Calculated properties

amorphous Ge49Se28Te23
functional: DFT (r2SCAN)
remark: a learned potential made the glass
static relative permittivity: 25.1

non-crystalline 52.7Ta2O5·30.5HfO2·16.8SiO2
functional: DFT (r2SCAN)
remark: a learned potential made the glass
static relative permittivity: 17.6

non-crystalline Si0.8Ca0.2O0.686N0.743
functional: DFT (r2SCAN)
remark: a learned potential made the glass
static relative permittivity: 8.86

non-crystalline Hf0.68Ba0.32O0.738N0.628
functional: DFT (r2SCAN)
remark: a learned potential made the glass
static relative permittivity: 19.4